Simulation summary

Zn2Hg4Se3S3 (space group P1) by Stillinger-Weber (force field) => shear modulus (Hill average) 24.76 GPa, Young's modulus (Hill average) 66.06 GPa, Poisson's ratio (Hill average) 0.334, longitudinal speed of sound in a polycrystal 3.742 km/s, transverse speed of sound in a polycrystal 1.869 km/s, elastic Debye temperature 214.3 K
InGaZnSc (space group Pmmm, no. 47) by MACE-MPA-0 (machine-learned potential) => shear modulus (Hill average) 40.85 GPa, Young's modulus (Hill average) 102.7 GPa, Poisson's ratio (Hill average) 0.257, longitudinal speed of sound in a polycrystal 4.391 km/s, transverse speed of sound in a polycrystal 2.511 km/s, elastic Debye temperature 311.9 K
CsAgSe (space group P63/mmc) by PBEsol => shear modulus (Hill average) 17.18 GPa, Young's modulus (Hill average) 43.70 GPa, elastic constant C11 73.59 GPa, elastic constant C12 34.39 GPa, elastic constant C13 13.41 GPa
CuLiNaPS4 (space group I-4, no. 82) by LDA => shear modulus (Hill average) 15.83 GPa, Young's modulus (Hill average) 42.75 GPa, elastic constant C11 81.10 GPa, elastic constant C12 42.31 GPa, elastic constant C13 42.16 GPa, elastic constant C33 44.31 GPa
TiHfSi (space group P4/nmm, no. 129) by PET-OMat-S (machine-learned potential) => shear modulus (Hill average) 56.86 GPa, Young's modulus (Hill average) 149.3 GPa, elastic constant C11 164.9 GPa, elastic constant C12 127.8 GPa, elastic constant C13 90.06 GPa, elastic constant C33 260.0 GPa
Fr2CdTe2 (space group Ibam) by PBEsol => shear modulus (Hill average) 5.15 GPa, Young's modulus (Hill average) 13.89 GPa, Poisson's ratio (Hill average) 0.348, longitudinal speed of sound in a polycrystal 1.934 km/s, transverse speed of sound in a polycrystal 0.934 km/s
BeMg4Se2Te3 (space group Imm2, no. 44) by MACE-MPA-0 (machine-learned potential) => shear modulus (Hill average) 18.21 GPa, Young's modulus (Hill average) 48.56 GPa, Poisson's ratio (Hill average) 0.334, longitudinal speed of sound in a polycrystal 4.425 km/s, transverse speed of sound in a polycrystal 2.212 km/s, elastic Debye temperature 240.8 K
Li2KRbTe2 (space group P4mm, no. 99) by GAM => shear modulus (Hill average) 10.25 GPa, Young's modulus (Hill average) 25.57 GPa, elastic constant C11 32.88 GPa, elastic constant C12 9.04 GPa, elastic constant C13 10.82 GPa
Ga5As4Sb (space group R3m) by SevenNet-0 (machine-learned potential) => shear modulus (Hill average) 21.46 GPa, Young's modulus (Hill average) 56.55 GPa, elastic constant C11 84.42 GPa, elastic constant C12 37.12 GPa, elastic constant C13 33.29 GPa, elastic constant C33 87.96 GPa
Hg4TeSe3 (space group P-43m, no. 215) by PET-OMat-S (machine-learned potential) => shear modulus (Hill average) 14.68 GPa, Young's modulus (Hill average) 39.23 GPa, highest zone-centre vibration of the computed cell 146.0 cm⁻¹, energy of mixing from HgTe and HgSe in the F-43m structure 5.452 meV/atom, Poisson's ratio (Hill average) 0.336, longitudinal speed of sound in a polycrystal 2.817 km/s
Y2PtAg (space group Fm-3m) by PET-OMAD-S (machine-learned potential) => shear modulus (Hill average) 36.28 GPa, Young's modulus (Hill average) 96.88 GPa, elastic constant C11 138.1 GPa, elastic constant C12 78.07 GPa, elastic constant C44 41.19 GPa, Poisson's ratio (Hill average) 0.335
Be2Cd2S3Se (space group R3m, no. 160) by PET-OMat-S+D3(BJ) (machine-learned potential) => shear modulus (Hill average) 24.84 GPa, Young's modulus (Hill average) 66.37 GPa, elastic constant C11 96.44 GPa, elastic constant C12 43.74 GPa, elastic constant C13 45.55 GPa, elastic constant C33 158.9 GPa
BiLiCa (space group I4/mmm, no. 139) by PET-OMAD-S (machine-learned potential) => shear modulus (Hill average) 18.05 GPa, Young's modulus (Hill average) 45.41 GPa, elastic constant C11 58.15 GPa, elastic constant C12 27.11 GPa, elastic constant C13 12.20 GPa, elastic constant C33 62.38 GPa
Mg2PtO4 (space group Cmmm) by MACE-MPA-0 (machine-learned potential) => shear modulus (Hill average) 54.92 GPa, Young's modulus (Hill average) 141.1 GPa, Poisson's ratio (Hill average) 0.284, longitudinal speed of sound in a polycrystal 5.362 km/s, transverse speed of sound in a polycrystal 2.943 km/s, elastic Debye temperature 432.6 K
LiNaK2S2 (space group P-4m2, no. 115) by PET-MAD-S 1.6 (machine-learned potential) => shear modulus (Hill average) 14.49 GPa, Young's modulus (Hill average) 37.05 GPa, elastic constant C11 52.39 GPa, elastic constant C12 11.05 GPa, elastic constant C13 21.25 GPa, elastic constant C33 39.43 GPa
barium selenide (space group P63/mmc, no. 194) by PET-OMAD-S (machine-learned potential) => shear modulus (Hill average) 17.39 GPa, Young's modulus (Hill average) 45.08 GPa, elastic constant C11 52.52 GPa, elastic constant C12 30.73 GPa, elastic constant C13 20.17 GPa, elastic constant C33 87.68 GPa
TiTaNbC3 (space group P4mm) by PET-OMat-S (machine-learned potential) => shear modulus (Hill average) 177.3 GPa, Young's modulus (Hill average) 440.3 GPa, elastic constant C11 514.7 GPa, elastic constant C12 209.6 GPa, elastic constant C13 131.6 GPa, elastic constant C33 579.4 GPa
NbTa2K3O9 (space group Cmmm, no. 65) by PBEsol => shear modulus (Hill average) 125.7 GPa, Young's modulus (Hill average) 311.4 GPa, Poisson's ratio (Hill average) 0.239, longitudinal speed of sound in a polycrystal 7.649 km/s, transverse speed of sound in a polycrystal 4.481 km/s
Ga5RuHf (space group P4/mmm, no. 123) by HSE06 => shear modulus (Hill average) 52.63 GPa, Young's modulus (Hill average) 137.9 GPa, elastic constant C11 207.5 GPa, elastic constant C12 42.50 GPa, elastic constant C13 100.8 GPa, elastic constant C33 196.8 GPa
GaNi4Fe3 (space group P4/mmm, no. 123) by SevenNet-0 (machine-learned potential) => shear modulus (Hill average) 43.06 GPa, Young's modulus (Hill average) 118.5 GPa, elastic constant C11 178.6 GPa, elastic constant C12 143.1 GPa, elastic constant C13 145.4 GPa, elastic constant C33 205.3 GPa
Cu4ZrHfSc6 (space group I4/mmm, no. 139) by PET-OMat-S (machine-learned potential) => shear modulus (Hill average) 37.57 GPa, Young's modulus (Hill average) 97.47 GPa, highest zone-centre vibration of the computed cell 239.2 cm⁻¹, energy of mixing from Sc3HfCu2 and Sc3ZrCu2 in the P4/mmm structure 1.645 meV/atom, Poisson's ratio (Hill average) 0.297, longitudinal speed of sound in a polycrystal 4.774 km/s
GaAlSc2N4 (space group C2/m, no. 12) by PET-OMat-S (machine-learned potential) => shear modulus (Hill average) 113.5 GPa, Young's modulus (Hill average) 287.1 GPa, Poisson's ratio (Hill average) 0.264, longitudinal speed of sound in a polycrystal 8.519 km/s, transverse speed of sound in a polycrystal 4.823 km/s, elastic Debye temperature 733.5 K
ScBrI2 (space group Cm) by BEEF-vdW => shear modulus (Hill average) 2.45 GPa, Young's modulus (Hill average) 6.43 GPa, Poisson's ratio (Hill average) 0.312
Hg2CsRbAs2 (space group P-3m1, no. 164) by HSE06 => shear modulus (Hill average) 16.27 GPa, Young's modulus (Hill average) 40.66 GPa, elastic constant C11 71.96 GPa, elastic constant C12 29.29 GPa, elastic constant C13 8.13 GPa, elastic constant C33 33.92 GPa